Computed values

r2SCAN predicts that tetragonal FeCo$_2$Al$_4$ (I4/mmm) (remark: doubtful) has a transverse speed of sound in a polycrystal of 4.474 km/s and an elastic Debye temperature of 624.0 K.
PET-MAD-S 1.6 (machine-learned potential) gives monoclinic MgZn$_2$Se$_3$ (Cm) a transverse speed of sound in a polycrystal of 2.289 km/s and an elastic Debye temperature of 264.7 K.
PBEsol predicts that tetragonal CaPtMnSi$_2$ (I$\bar{4}$m2) has a transverse speed of sound in a polycrystal of 3.076 km/s and an elastic Debye temperature of 403.4 K.
PBEsol predicts that monoclinic CsRbLi$_2$ZrSe$_4$ (P2) has a transverse speed of sound in a polycrystal of 1.612 km/s and an elastic Debye temperature of 171.3 K.